Calculated properties

FeMn3Li4As4O16 in Pm by WC (remark: not the ground state; doubtful: it includes the strain energy of another functional's geometry) → excess enthalpy over a mechanical mixture of Pnma LiMnAsO4 and Pnma LiFeAsO4 1.707 meV/atom